DFT results

Calculations on ZrPtS2Se2 (Pm) with optB88-vdW (remark: doubtful: the cell and its end members may not have kept one structure) yield an energy of mixing ΔE_mix (reference states: PtSSe and ZrSSe, both in space group P3m1) of 60.76 meV atom⁻¹.